Simulation summary

At the r²SCAN with HSE06 band edges level, the point defect O_P in Be2Si2As3P (#5) (at the chemical potential limit most favorable to the defect) shows a formation energy with Fermi level at valence band top (charge +1) of 2.80 eV, a formation energy with Fermi level at valence band top (charge 0) of 3.36 eV and a formation energy with Fermi level at valence band top (charge -1) of 4.44 eV. At the DFT-r2SCAN level, the point defect Va_Ca[0] in CaPdF6 (calcium palladium fluoride) (#148) (Ca-rich regime) shows a unrelaxed formation energy of 14.17 eV and a change of net moment of 2 μB.